Simulation summary

According to linear response in PBEsol, Er3Ni2Ga4 (P-6) has an electron-phonon coupling constant of 0.38. According to r2SCAN meta-GGA, the (100) facet of La4ThSb5 (I4/m, no. 87) has a surface energy of 0.77 J/m2.